First-principles data

crystal, space group, system, method, remark, result, measured
ordered CaS0.5Se0.5, R-3m, "(0001) biaxial strain, ε = -0.75%", r2SCAN, -, lattice parameter along the a axis 4.086 Å; lattice parameter c 20.29 Å; theoretical density 3.247 g/cm³; ⟨dNN⟩ 2.885 Å; min. Ca–1NN distance 2.868 Å; longest Ca bond length in the first coordination shell 2.937 Å, -
Ti3CuAl2, Pm, -, PBEsol, -, lattice parameter along the a axis 4.683 Å; lattice parameter b 2.907 Å; lattice parameter c 6.798 Å; theoretical density 4.723 g/cm³; ⟨dNN⟩ 2.659 Å; angle between the a and c axes of the conventional cell 97.22 degrees, -
Nb5In, P4/mmm, "(001) biaxial strain, ε = +3.6%", r2SCAN, -, lattice parameter along the a axis 3.539 Å; lattice parameter c 9.249 Å; theoretical density 8.303 g/cm³; ⟨dNN⟩ 2.913 Å; min. In–1NN distance 2.978 Å; longest In bond length in the first coordination shell 3.539 Å, -
CsPbGaCl6, P312, -, r2SCAN, -, lattice parameter along the a axis 7.015 Å; lattice parameter c 7.467 Å; theoretical density 3.248 g/cm³; ⟨dNN⟩ 2.566 Å, -
Pd2InF8, C2/m, -, r²SCAN+rVV10, -, lattice parameter along the a axis 8.913 Å; lattice parameter b 6.846 Å; lattice parameter c 4.870 Å; theoretical density 5.470 g/cm³; ⟨dNN⟩ 1.970 Å; angle between the a and c axes of the conventional cell 101.5 degrees, -
Ag2AuGaF6, C2/m, -, r2SCAN, -, lattice parameter along the a axis 6.994 Å; lattice parameter b 8.448 Å; lattice parameter c 5.068 Å; theoretical density 7.082 g/cm³; angle between the a and c axes of the conventional cell 110.9 degrees, -
CsCo2P2, I4/mmm, -, r2SCAN, -, lattice parameter along the a axis 3.669 Å; lattice parameter c 14.60 Å; theoretical density 5.285 g/cm³; ⟨dNN⟩ 2.462 Å; min. P–1NN distance 2.182 Å; longest P bond length in the first coordination shell 2.182 Å, -
GaAlNP, R3m, -1% biaxial strain in the (0001) plane, r2SCAN, -, lattice parameter along the a axis 3.484 Å; lattice parameter c 17.43 Å; theoretical density 3.852 g/cm³; ⟨dNN⟩ 2.026 Å; min. Ga–1NN distance 2.100 Å; longest Ga bond length in the first coordination shell 2.321 Å, -
As4O7, P-1, -, r²SCAN+D3(BJ), -, lattice parameter along the a axis 6.501 Å; lattice parameter b 6.815 Å; lattice parameter c 6.991 Å; theoretical density 4.806 g/cm³; ⟨dNN⟩ 1.797 Å, -
W2N, P6_3/mmc, "(0001) biaxial strain, ε = +1.6%", r2SCAN, -, lattice parameter along the a axis 2.898 Å; lattice parameter c 10.22 Å; theoretical density 17.05 g/cm³; ⟨dNN⟩ 2.193 Å; min. N–1NN distance 2.193 Å; longest N bond length in the first coordination shell 2.193 Å, unstrained W2N (Fm-3m): density 17.893 g/cm³ (X-ray density)
Zr8AgAuGa2, P422, -, r2SCAN, "doubtful: the k-mesh, or the interpolation on it, may be too coarse", lattice parameter along the a axis 6.835 Å; lattice parameter c 5.342 Å; mean Ag–neighbor distance (2 nearest neighbors) 2.671 Å; mean Au–neighbor distance (2 nearest neighbors) 2.671 Å, -
CrIrTe, Cmcm, -, r²SCAN+D3(BJ), -, lattice parameter along the a axis 3.765 Å; lattice parameter b 16.52 Å; lattice parameter c 3.841 Å; theoretical density 10.34 g/cm³; ⟨dNN⟩ 2.483 Å, -